At the r2SCAN+D3(BJ) level, chalcopyrite-type ZGP (+1.5% uniaxial strain along [001], other dimensions held) shows a m_e* of 0.36 m_e.